Computed values

| Crystal | Case | Functional | Remark | Result |
|---|---|---|---|---|
| methylated amorphous SiO₂ with 2.8 Si-CH₃/nm² and 1.4 OH/nm² (model of SiOCH) | (2,4-dimethylpentadienyl)(ethylcyclopentadienyl)ruthenium adsorbed, supercell area of 1.45 nm² | transition-state theory on HSE06-D3(BJ)//r2SCAN+rVV10 | not checked against measurements; one patch of a glass that a learned potential made; the slab may have a lower form | Arrhenius activation energy of molecular desorption (250 °C) 0.91 eV; log10 of the rate constant of molecular desorption in s⁻¹ (150 °C) 7.3; log10 of the rate constant of molecular desorption in s⁻¹ (250 °C) 9.4; log10 of the rate constant of molecular desorption in s⁻¹ (350 °C) 10.8; log10 of the rate constant of molecular desorption in s⁻¹ (450 °C) 11.8 |
| clean (111) facet of Cu | (cyclopentadienyl)tris(dimethylamido)hafnium adsorbed on a full inhibitor layer of CF3COOH (bound by CF3COOH → C2O2F3* + ½ H2; 6.1 per nm²), supercell area of 1.48 nm² | transition-state theory on optB88-vdW//r2SCAN+rVV10 | not checked against measurements; the adsorbed precursor is ionized, so this holds only at about one per cell; with estimated vibrations | Arrhenius activation energy of molecular desorption (250 °C) 1.24 eV; log10 of the rate constant of molecular desorption in s⁻¹ (150 °C) 4.3; log10 of the rate constant of molecular desorption in s⁻¹ (250 °C) 7.2; log10 of the rate constant of molecular desorption in s⁻¹ (350 °C) 9.1 |
| clean (0001) facet of Ru | (2,4-dimethylpentadienyl)(ethylcyclopentadienyl)ruthenium adsorbed on a full inhibitor layer of trimethoxy(propyl)silane (bound by Si(nPr)(OMe)3 → SiC6H15O3* + ½ H2; 1.9 per nm²), supercell area of 1.57 nm² | transition-state theory on r2SCAN+rVV10 | not checked against measurements; with estimated vibrations | Arrhenius activation energy of molecular desorption (250 °C) 0.65 eV; log10 of the prefactor of molecular desorption in s⁻¹ (250 °C) 18.9; log10 of the rate constant of molecular desorption in s⁻¹ (150 °C) 11.2; log10 of the rate constant of molecular desorption in s⁻¹ (250 °C) 12.7 |
| clean (110) facet of W | CF3C2H4SH adsorbed, supercell area of 1.13 nm² | transition-state theory on r2SCAN+rVV10 | - | Arrhenius activation energy of molecular desorption (250 °C) 1.92 eV; log10 of the prefactor of molecular desorption in s⁻¹ (250 °C) 18.7; log10 of the rate constant of molecular desorption in s⁻¹ (150 °C) -4.2; log10 of the rate constant of molecular desorption in s⁻¹ (250 °C) 0.2; log10 of the rate constant of molecular desorption in s⁻¹ (350 °C) 3.1; log10 of the rate constant of molecular desorption in s⁻¹ (450 °C) 5.2 |
| clean (110) facet of Mo | butylphosphonic acid adsorbed, supercell area of 1.12 nm² | transition-state theory on optB88-vdW//r2SCAN+rVV10 | not checked against measurements | Arrhenius activation energy of molecular desorption (250 °C) 1.84 eV; log10 of the rate constant of molecular desorption in s⁻¹ (150 °C) -2.9; log10 of the rate constant of molecular desorption in s⁻¹ (250 °C) 1.3; log10 of the rate constant of molecular desorption in s⁻¹ (350 °C) 4.2; log10 of the rate constant of molecular desorption in s⁻¹ (450 °C) 6.2 |
| β-Si₃N₄(0001) surface with OH and NH densities of 6.0 and 6.0 nm⁻², respectively | tetrakis(dimethylamido)hafnium adsorbed on a full inhibitor layer of bis(dimethylamino)dimethylsilane (bound by SiMe2(NMe2)2 + H* → SiC4H12N* + C2H7N; 2.0 per nm²), less one molecule per cell,, supercell area of 1.50 nm² | transition-state theory on r2SCAN+rVV10 | not checked against measurements; the slab has a lower form; with estimated vibrations | Arrhenius activation energy of molecular desorption (250 °C) 1.05 eV; log10 of the prefactor of molecular desorption in s⁻¹ (250 °C) 19.1; log10 of the rate constant of molecular desorption in s⁻¹ (150 °C) 6.6; log10 of the rate constant of molecular desorption in s⁻¹ (250 °C) 9.0; log10 of the rate constant of molecular desorption in s⁻¹ (350 °C) 10.6 |
| clean TiN (100) facet | tetrakis(ethylmethylamido)hafnium adsorbed, supercell area of 1.16 nm² | transition-state theory on r2SCAN+rVV10 | not checked against measurements; crowded by its periodic images | Arrhenius activation energy of molecular desorption (250 °C) 2.77 eV; log10 of the prefactor of molecular desorption in s⁻¹ (250 °C) 24.7; log10 of the rate constant of molecular desorption in s⁻¹ (150 °C) -8.4; log10 of the rate constant of molecular desorption in s⁻¹ (250 °C) -2.0; log10 of the rate constant of molecular desorption in s⁻¹ (350 °C) 2.3; log10 of the rate constant of molecular desorption in s⁻¹ (450 °C) 5.3 |
| amorphous Al2O3 with 7.2 OH per nm² | SiCl4 adsorbed, 1.11 nm² cell | transition-state theory on optB88-vdW//r2SCAN+rVV10 | not checked against measurements; includes a surface proton's move; one patch of a glass that a learned potential made; the slab has a lower form | Arrhenius activation energy of molecular desorption (250 °C) 0.72 eV; log10 of the rate constant of molecular desorption in s⁻¹ (150 °C) 8.4; log10 of the rate constant of molecular desorption in s⁻¹ (250 °C) 10.0; log10 of the rate constant of molecular desorption in s⁻¹ (350 °C) 11.1; log10 of the rate constant of molecular desorption in s⁻¹ (450 °C) 11.9 |
| model native oxide of W: a-WO₃, 4.1 OH nm⁻² | MoCl5 adsorbed, supercell area of 1.46 nm² | transition-state theory on r2SCAN+rVV10 | not checked against measurements; one patch of a glass that a learned potential made | Arrhenius activation energy of molecular desorption (250 °C) 1.33 eV; log10 of the prefactor of molecular desorption in s⁻¹ (250 °C) 18.2; log10 of the rate constant of molecular desorption in s⁻¹ (150 °C) 2.3; log10 of the rate constant of molecular desorption in s⁻¹ (250 °C) 5.4; log10 of the rate constant of molecular desorption in s⁻¹ (350 °C) 7.4; log10 of the rate constant of molecular desorption in s⁻¹ (450 °C) 8.9 |
| amorphous HfO2 with 6.7 OH per nm² | dichlorobis(cyclopentadienyl)hafnium adsorbed on a full inhibitor layer of bis(dimethylamino)dimethylsilane (bound by SiMe2(NMe2)2 + H* → SiC4H12N* + C2H7N; 1.7 per nm²), 1.19 nm² cell | transition-state theory on r2SCAN+rVV10 | not checked against measurements; one patch of a glass that a learned potential made; with estimated vibrations | Arrhenius activation energy of molecular desorption (250 °C) 0.55 eV; log10 of the prefactor of molecular desorption in s⁻¹ (250 °C) 17.6; log10 of the rate constant of molecular desorption in s⁻¹ (150 °C) 11.0; log10 of the rate constant of molecular desorption in s⁻¹ (250 °C) 12.3 |
| a-MoO₃ with 4.1 OH/nm² (Mo native oxide model) | tetrakis(dimethylamido)hafnium adsorbed on a full inhibitor layer of aniline (bound by aniline + OH* → C6H6N* + H2O; 2.7 per nm²), supercell area of 1.46 nm² | transition-state theory on r2SCAN+rVV10 | not checked against measurements; one patch of a glass that a learned potential made; with estimated vibrations | Arrhenius activation energy of molecular desorption (250 °C) 1.80 eV; log10 of the prefactor of molecular desorption in s⁻¹ (250 °C) 20.4; log10 of the rate constant of molecular desorption in s⁻¹ (150 °C) -1.0; log10 of the rate constant of molecular desorption in s⁻¹ (250 °C) 3.1; log10 of the rate constant of molecular desorption in s⁻¹ (350 °C) 5.9 |